DFT results

amorphous form of InGaZnO4, O atom (bonded to 2 In, 1 Ga and 1 Zn; 2.94 Å from the defect) at interstitial H (charge -1; as a hydroxyl; nearest metals Zn at 2.4 Å, Zn at 2.6 Å, In at 2.8 Å, In at 2.8 Å and In at 2.9 Å) by DFT (r2SCAN) (remark: not checked against measurements; a learned potential made the glass; it may ionize in a larger cell; metals trap two of the electrons, and in HSE06 such forms are almost never as stable as charge +1; without the cell's charged background, about 0.2 eV higher per unit of positive charge; with the core hole its sign may differ) => initial-state O 1s binding-energy shift (relative to its element's mean in the defect-free film) 0.18 eV, initial-state O 1s binding-energy shift (relative to the same atom without the defect) -0.20 eV